DFT results

With ωB97X-D3(BJ), we obtain for an intermediate of the gas-phase ligand exchange PtH2(CH3)Cp + AlH3 → PtH3Cp + AlH2(CH3) (singlet, with both the old and the new bonds) a Al-C distance (bond that the reaction forms) of 2.09 Å and a Al-C Mayer bond order (bond that the reaction forms) of 0.70.
Calculations on the reactant complex of the gas-phase ligand exchange Sn(CH3)4 + AlCl3 → Sn(CH3)3Cl + Al(CH3)Cl2 (singlet) with ωB97X-D3(BJ) yield a Al-C distance (bond that the reaction forms) of 2.25 Å and a Al-C Mayer bond order (bond that the reaction forms) of 0.47.
With ωB97X-D3(BJ), we obtain for the gas-phase ligand exchange Rh(CH3)3F3 + Al(CH3)3 → Rh(CH3)4F2 + Al(CH3)2F a Al-C distance (reacting bond in the second reactant) of 1.96 Å, a Al-C Mayer bond order (reacting bond in the second reactant) of 1.05 and a Hirshfeld charge on the Al in the second reactant of 0.59 e.
With ωB97X-D3(BJ), we obtain for the transition state of the gas-phase protolysis Al(C2H5)3 + CH3SH → Al(C2H5)2(CH3S) + C2H6 (singlet path) a Al-C distance (breaking bond) of 2.10 Å, a Al-C Mayer bond order (breaking bond) of 0.71, a H-S distance (breaking bond) of 1.56 Å, a H-S Mayer bond order (breaking bond) of 0.57, a Al-S distance (forming bond) of 2.39 Å and a Al-S Mayer bond order (forming bond) of 0.59.
Calculations on the first-order saddle point on the gas-phase protolysis pathway from Al(C2H5)F2 + HF to AlF3 + C2H6 (singlet path) with ωB97X-D3(BJ) yield a Al-C distance (breaking bond) of 2.03 Å, a Al-C Mayer bond order (breaking bond) of 0.83, a H-F distance (breaking bond) of 1.07 Å, a H-F Mayer bond order (breaking bond) of 0.59, a Al-F distance (forming bond) of 1.90 Å and a Al-F Mayer bond order (forming bond) of 0.51.
Calculations on the encounter complex in the gas-phase protolytic reaction of Al(C2H5)2(CH3O) with CH3OH yielding Al(C2H5)(CH3O)2 and C2H6 (singlet) with ωB97X-D3(BJ) yield a Al-C distance (bond that the reaction breaks) of 1.96 Å, a Al-C Mayer bond order (bond that the reaction breaks) of 1.01, a H-O distance (bond that the reaction breaks) of 0.98 Å, a H-O Mayer bond order (bond that the reaction breaks) of 0.90, a Al-O distance (bond that the reaction forms) of 1.99 Å and a Al-O Mayer bond order (bond that the reaction forms) of 0.48.
With ωB97X-D3(BJ), we obtain for the transition state of the gas-phase protolysis Al(CH3)3 + PH3 → Al(CH3)2(PH2) + CH4 (singlet path) a Al-C distance (breaking bond) of 2.10 Å, a Al-C Mayer bond order (breaking bond) of 0.67, a H-P distance (breaking bond) of 1.76 Å, a H-P Mayer bond order (breaking bond) of 0.46, a Al-P distance (forming bond) of 2.49 Å and a Al-P Mayer bond order (forming bond) of 0.52.